DFT results

FeB4 (Pnnm), Mo substituting for Fe, 1 in 8 | PBE | substitution energy: 0.74 eV
marcasite FeS2 (Pnnm), neutral Fe vacancy, 24-atom cell, S-rich | LDA (remark: doubtful: it includes the strain energy of another functional's geometry) | defect formation energy: 0.81 eV